Within r2SCAN, a B_i center in TaRu7 intermetallic (P-6m2, no. 187) is found to have a binding energy (BE) of one additional B atom of 0.19 eV, a ΔV_rel(B_i) of 8.1 Å3 and a total magnetic moment of the cell with one extra B atom relative to the pristine cell of 0.00 μ_B.

A B_i center in ilmenite lithium niobate was studied in r2SCAN (remark: with the framework broken), where its binding energy (BE) of one additional B atom equals -0.88 eV.

Interstitial B in Ni4B3 (Pnma) was studied in r2SCAN (remark: with the framework broken), where its binding energy (BE) of one additional B atom equals -1.77 eV.

Within r2SCAN, a B_i center in Zr2V2C3 (zirconium vanadium carbide) (C2/m, no. 12) is found to have a binding energy (BE) of one additional B atom of -0.24 eV, a ΔV_rel(B_i) of 4.1 Å3 and a total magnetic moment of the cell with one extra B atom relative to the pristine cell of 0.00 μ_B.

Within r2SCAN, a B_i center in PbZr2O2 (lead zirconium oxide) (I4/mmm, no. 139) is found to have a binding energy (BE) of one additional B atom of -0.70 eV, a ΔV_rel(B_i) of 14.6 Å3 and a total magnetic moment of the cell with one extra B atom relative to the pristine cell of 0.56 μ_B.

A B_i center in ditungsten trinitride (Cm, no. 8) was studied in r2SCAN, where its binding energy (BE) of one additional B atom equals -1.51 eV, its ΔV_rel(B_i) equals 3.1 Å3 and its total magnetic moment of the cell with one extra B atom relative to the pristine cell equals 0.00 μ_B.

Within r2SCAN, a B_i center in CaGd4O7 (calcium gadolinium oxide) (P-1, no. 2) is found to have a binding energy (BE) of one additional B atom of -4.04 eV, a ΔV_rel(B_i) of 6.9 Å3 and a total magnetic moment of the cell with one extra B atom relative to the pristine cell of 1 μ_B.

Within r2SCAN, a B_i center in Sc3InN2 (scandium indium nitride) (P6_3/mmc, no. 194) is found to have a binding energy (BE) of one additional B atom of -1.77 eV, a ΔV_rel(B_i) of 4.6 Å3 and a total magnetic moment of the cell with one extra B atom relative to the pristine cell of 0.00 μ_B.

Within r2SCAN, a B_i center in Ba4AlSi3 (barium aluminum silicide) (Pmm2, no. 25) (remark: with the framework broken) is found to have a binding energy (BE) of one additional B atom of -0.57 eV.

Within r2SCAN, a B_i center in Hf5ZrN5 (hafnium zirconium nitride) (C2/m, no. 12) is found to have a binding energy (BE) of one additional B atom of 1.82 eV, a ΔV_rel(B_i) of 4.8 Å3 and a total magnetic moment of the cell with one extra B atom relative to the pristine cell of 0.00 μ_B.

Within r2SCAN, a B_i center in MoNi2Rh intermetallic (Pmm2, no. 25) is found to have a binding energy (BE) of one additional B atom of -0.50 eV, a ΔV_rel(B_i) of 6.9 Å3 and a total magnetic moment of the cell with one extra B atom relative to the pristine cell of 0.00 μ_B.

Within r2SCAN, a B_i center in MnFeCo6 intermetallic (Amm2, no. 38) is found to have a binding energy (BE) of one additional B atom of -1.18 eV, a ΔV_rel(B_i) of 8.3 Å3 and a total magnetic moment of the cell with one extra B atom relative to the pristine cell of -0.97 μ_B.